[r2SCAN] Pt3Al electrode on Al2O3 (remark: a learned potential made the glass): Φm of the separated electrode = 4.95 eV, work per unit area to separate the interface without relaxation = 1.53 J/m^2
[r2SCAN with HSE06 band edges] Pd2Ge on SiGe(001): φBn = 0.748 eV, φBp = 0.286 eV
[r2SCAN+rVV10 with HSE06 band edges] tetragonal FePt(100) contact on orthorhombic Sc2S3(001) (remark: this method failed a lab check: a barrier's change between two metals on one substrate): φBn = 0.253 eV, φBp = 1.68 eV
[r2SCAN+rVV10 with HSE06 band edges] I4/mcm Mo5Ge3(100) on P21 HfZrO4(001) [ferroelectric hafnia (100)] (remark: this method failed a lab check: a barrier's change between two metals on one substrate): φBn = 1.35 eV, φBp = 4.37 eV
[r2SCAN+rVV10] c-BN(110) deposited on hexagonal AlN(11-20): work of separation per unit area = 1.18 J/m^2, minimum distance across the interface d_min = 1.44 Å, potential step due to the interface dipole = 1.10 eV
[r2SCAN+rVV10 with HSE06 band edges] 2D heterostructure MgBr2/Bi2Se3: conduction band offset ΔEc (positive if lower in Bi2Se3) = 3.26 eV
[r2SCAN+rVV10] orthorhombic ZnGeN2(120) deposited on monoclinic BiVO4(11-1): work of separation per unit area = 1.30 J/m^2, minimum distance across the interface d_min = 1.82 Å, potential step due to the interface dipole = 0.778 eV
[r2SCAN+rVV10] rhombohedral Sr2NI(10-14) deposited on orthorhombic Ag2SiO3(011): work of separation per unit area = 1.42 J/m^2, minimum distance across the interface d_min = 2.02 Å, potential step due to the interface dipole = -0.424 eV
[r2SCAN+rVV10] cubic ZrIr3(100) deposited on orthorhombic BaCO3(101) (remark: this method failed a lab check: work of separation): work of separation per unit area = 1.23 J/m^2
[r2SCAN+rVV10] hexagonal La(0001) deposited on cubic Ba2MgWO6(111) (remark: this method failed a lab check: work of separation): work of separation per unit area = 1.62 J/m^2
[r2SCAN+rVV10] half-Heusler NdPdBi(110) deposited on cubic BAs(110): work of separation per unit area = 1.45 J/m^2, minimum distance across the interface d_min = 2.47 Å, potential step due to the interface dipole = -1.20 eV
[r2SCAN+rVV10 with HSE06 band edges] β-Mg2V2O7(010) with a trigonal CaMg2As2(10-11) overlayer: valence band offset ΔEv (positive if lower in Mg2V2O7) = 3.81 eV, conduction band offset ΔEc (positive if lower in Mg2V2O7) = 1.43 eV